When NbO5Ta (space group No. 10) (biaxially strained by +2.25% in the (001) plane, cell otherwise fixed) is calculated with HSE06@PBE, the computed band gap is 4.27 eV.
When Sr5Fe2BiO10 (space group I4/mmm) is calculated with PBE+U, the E_form is -2.49 eV/atom.
When C2SiSn (space group No. 115) (biaxially strained by +0.5% in the (100) plane) is calculated with DFT (PBEsol), the energy difference ΔE with respect to the unstrained lattice is 0.774 meV/atom and the avg. in-plane stress (+ = tension) is 2.025 GPa.
We ran DFT (PBE) on a two-dimensional crystal of PtS2Se2Sn and found that its a-axis lattice constant is 3.723 Å, its cell parameter along the b axis is 6.425 Å, its avg. NN distance rNN is 2.489 Å, its z_max − z_min of the atomic positions is 2.918 Å, its shortest Se–X distance (X in the first shell) is 2.515 Å and its longest Se–X distance (X = first-shell neighbor) is 2.714 Å.